compound	symmetry	theory	electron effective mass for density of states calculations [m_0]	smallest principal value of the conduction-band effective mass tensor [m_0]	m*e along the heaviest axis [m_0]	interband spacing to the next-higher band at the electron band edge [eV]	hole density-of-states effective mass [m_0]	mh* along the lightest direction [m_0]
AgBiBr₆Rb₂	Fm3̄m	r2SCAN+rVV10	0.75	0.30	0.30	2.34	1.04	0.39
rock-salt MgO	-	r²SCAN	0.37	0.37	0.37	5.00	5.04	2.25